Computed values

formula	case	theory	remark	result
oxygen vacancy near the HfSiO<sub>4</sub>/Si(001) interface	0.4 Å into the amorphous HfSiO4 from interface 1, the upper (001) face of Si against HfSiO4, total charge +2, reaction: H in the O vacancy + H on a nearby anion → the vacancy + H2	HSE06 + transition-state theory with a kT/h prefactor	one path at one site in one model; the reactants have a lower arrangement; not checked against measurements	log10 of the zero-point-corrected forward rate per second (at 125 °C) 2.3; log10 of the zero-point-corrected forward rate per second (at 400 °C) 6.9
Si dangling bond bonded to three C atoms near the interface between nitrided SiO<sub>2</sub> and the polar faces of 4H-SiC	0.7 Å into the 4H-SiC from interface 1, the Si face, (0001), of 4H-SiC against nitrided SiO2, total charge -1, reaction: Si-H + H in a bond of the channel → bare Si + H2	r2SCAN + transition-state theory with a kT/h prefactor	one path at one site in one model; only one step of a longer route, starting from an intermediate; the same calculation in HSE06 missed its lab check	log10 of the zero-point-corrected forward rate per second (at 125 °C) -5.1; log10 of the zero-point-corrected forward rate per second (at 400 °C) 2.5; log10 of the zero-point-corrected reverse rate per second (at 125 °C) 3.1; log10 of the zero-point-corrected reverse rate per second (at 400 °C) 7.3